Simulation summary

According to RPBE, InAs (F-43m) (in uniaxial strain normal to (111), lateral lattice held) (remark: not checked against measurements) has an ideal strength in uniaxial strain (first peak of the true stress) of 7.17 GPa and an engineering tensile strain at the peak stress of 14 %. At the r2SCAN meta-GGA level, TiSi2 (Fddd) (C54 structure, axes b < a < c, in uniaxial strain normal to (010), lateral lattice held) (remark: not checked against measurements; in r2SCAN an instability sets in before the peak) shows an ideal strength in uniaxial strain (first peak of the true stress) of 29.6 GPa, an engineering tensile strain at the peak stress of 19.4 % and a ratio of the ideal strength to the longitudinal modulus of 0.088.